Computed values

tetragonal Al1 Co14 (P42/mnm, #136), point defect C_i by r²SCAN -> C–host binding energy for a single guest atom -1.54 eV, change in cell volume induced by one extra carbon atom 5.8 Å^3, change in total magnetization of the cell upon insertion of one C atom -1.74 μB
monoclinic Ba1 La1 Te4 (C2/m, #12) by r²SCAN+rVV10 -> elastic shear modulus 19 GPa, Young's modulus 48 GPa
monoclinic La2 Na1 O6 Ru1 (P21/c, #14) by r²SCAN -> volumetric mass density 6.20 g/cm3, formation energy ΔE_cp relative to the most competing phases -39 meV per atom, cohesive energy (E_coh) 5.87 eV/atom
(100)-oriented monoclinic Cu2 Ge1 Hg1 S1 Te3 surface (Cm, #8) by r²SCAN -> surface energy σ 0.35 J/m²
orthorhombic Hf3 O1 Zn1 (Cmcm, #63) by r²SCAN+rVV10 (remark: metallic, and in good metals electrons carry most of the heat) -> charge-carrier thermal conductivity LσT at 300 K calculated with r²SCAN 16.00 W/(m·K), Debye average elastic wave velocity (v_m) 2.94 km s⁻¹, max. P-wave velocity V_P over all directions 5.18 km s⁻¹, minimum sound velocity over all directions 2.23 km s⁻¹, longitudinal acoustic impedance of the polycrystalline aggregate 60.6 MRayl, Cahill–Watson–Pohl κ_L,min at T = 300 K 0.81 W/(m·K)
Cd2Sn2As3P (C2) by r²SCAN -> bulk modulus 58 GPa
Hf3ZrN4 (P63/mmc), interstitial B by r²SCAN -> change in total magnetization of the cell upon insertion of one B atom 0.00 μB
AlHf3N2 (P63/mmc) by r²SCAN -> formation energy from the elements -1.41 eV/atom